{"formula": "Na2Ni3O5", "sg": "P-1", "xc": "r2SCAN+U", "shear modulus μ [GPa]": 91, "Young modulus [GPa]": 225}
{"formula": "Mn3Al2B2", "sg": "Cmmm, no. 65", "xc": "DFT-r2SCAN", "shear modulus μ [GPa]": 99, "Young modulus [GPa]": 232}
{"formula": "Na3BP2", "sg": "P2_1/c, no. 14", "xc": "DFT-r2SCAN", "shear modulus μ [GPa]": 10, "Young modulus [GPa]": 27}
{"formula": "CaYAlSiO6", "sg": "Pc, no. 7", "xc": "DFT-r2SCAN", "shear modulus μ [GPa]": 130, "Young modulus [GPa]": 324}
{"formula": "spinel MnSc2S4", "xc": "DFT-r2SCAN", "shear modulus μ [GPa]": 30, "Young modulus [GPa]": 79}
{"formula": "Nb2OsB2", "sg": "P4/mnc", "xc": "DFT-r2SCAN", "shear modulus μ [GPa]": 168, "Young modulus [GPa]": 425}
{"formula": "PuPd8", "sg": "I4/mmm, no. 139", "xc": "DFT-r2SCAN", "shear modulus μ [GPa]": 44, "Young modulus [GPa]": 120}
{"formula": "Th2N2Te", "sg": "I4/mmm, no. 139", "xc": "DFT-r2SCAN", "shear modulus μ [GPa]": 41, "Young modulus [GPa]": 106}
{"formula": "Mg3Cr2O7", "sg": "Cmc2_1, no. 36", "xc": "r2SCAN+U", "shear modulus μ [GPa]": 107, "Young modulus [GPa]": 270}
{"formula": "Mg2CdN2", "sg": "I4/mmm", "xc": "DFT-r2SCAN", "shear modulus μ [GPa]": 54, "Young modulus [GPa]": 139}
{"formula": "Y2Se3", "sg": "Fddd, no. 70", "xc": "r2SCAN+rVV10", "shear modulus μ [GPa]": 29, "Young modulus [GPa]": 72}
{"formula": "ordered Ba0.5Sr0.5O", "sg": "R-3m, no. 166", "xc": "r2SCAN+rVV10", "shear modulus μ [GPa]": 47, "Young modulus [GPa]": 120}
{"formula": "AsTeSe2", "sg": "P1, no. 1", "xc": "DFT-r2SCAN", "shear modulus μ [GPa]": 3, "Young modulus [GPa]": 8}
{"formula": "Hf3TaC4", "sg": "R-3m, no. 166", "xc": "DFT-r2SCAN", "shear modulus μ [GPa]": 213, "Young modulus [GPa]": 504}
{"formula": "AcHgTl", "sg": "P63/mmc", "xc": "r2SCAN+rVV10", "shear modulus μ [GPa]": 11, "Young modulus [GPa]": 32}
{"formula": "K2P2S6", "sg": "Immm, no. 71", "xc": "r2SCAN+rVV10", "shear modulus μ [GPa]": 7, "Young modulus [GPa]": 19}